{"formula": "Mg4SSe3", "sg": "Cm", "xc": "LDA", "volume [Å³/atom]": 25.0}
{"formula": "TlAu3S2", "sg": "#12", "xc": "r²SCAN", "volume [Å³/atom]": 25.5}
{"formula": "Ga4PAs3", "sg": "#25", "xc": "GGA-PBEsol", "volume [Å³/atom]": 22.0}
{"formula": "Hf2ZrSiO8", "sg": "#119", "xc": "GGA-PBEsol", "volume [Å³/atom]": 11.9}